Simulation summary

DFT (PBEsol) predicts that monoclinic BaAg9 (space group C2/m) has a magnetization M of 0.00 Bohr magnetons per atom.
hybrid DFT (HSE06) predicts that rhombohedral MgPd3O7 (space group R-3) (wavelength: 193) has a birefringence at 193 nm from the HSE06 band structure of 0.406.
DFT (r2SCAN) predicts that tetragonal LiGaGe2As4 (space group I-42m) has a magnetization M of 0.00 Bohr magnetons per atom.
DFT (r2SCAN) predicts that VGe2 (space group P6222) has a magnetization M of 0.14 Bohr magnetons per atom.
DFT (r2SCAN) gives triclinic KNa5AlAs3 (space group P-1) a calculated E_g of 1.12 eV.
DFT (r2SCAN) gives hexagonal W2Mn3Os (space group P6_3/mmc) a formation energy from the elements of 0.05 eV/atom.
DFT (PBEsol) predicts that tetragonal ZrSiO (space group P4/nmm) has a magnetization M of 0.00 Bohr magnetons per atom.
perturbation theory (r²SCAN) predicts that InGaTeSe (space group R3m) (temperature: 300, bands: hse06, carriers: electrons, doping: 19) has a high-frequency dielectric constant ε_∞ used in the AMSET calculation of 7.9.